We ran r2SCAN on an In atom (bonded to 6 O; 3.50 Å from the defect) at an O vacancy holding two H (charge 0; as two H on metals; the missing O was bonded to 1 In and 3 Zn; nearest metals Zn at 1.8 Å, In at 1.8 Å, Zn at 2.2 Å, Zn at 2.7 Å and In at 3.2 Å) in a-InZnO (In:Zn = 1:2) (remark: not checked against measurements; a learned potential made the glass; with the core hole its sign may differ) and found that its initial-state In 1s core-level shift (CLS) from the mean In binding energy in the defect-free film is -0.37 eV and its In 1s BE shift (initial state only, same atom, defective minus pristine) is -0.16 eV. When the reaction B-C + CH3OH → B-OCH3 + H-C of one molecule with one B-C bond in amorphous SiBCN (hydrogen content 8 at.%, cell composition Si28B24N54C8H10) (at one 1.65 Å bond picked for a low transition state, with the attacked B bonded to 2 N and 1 C, and the leaving C to 3 B and 1 Si at angles of 103°, 113° and 117° to the bond) is calculated with PBE0-D3(BJ) on r2SCAN+rVV10 geometries (remark: barely checked against measurements; the glass is a bond-switching model; this glass's gap and easiest reactions may be those of defects; probably about 0.2 eV too low, to judge by coupled cluster on molecules), the energy of the activated complex relative to the free gas and the bare glass is 0.75 eV and the activation energy relative to the molecule's lowest-energy state next to the bond is 1.50 eV.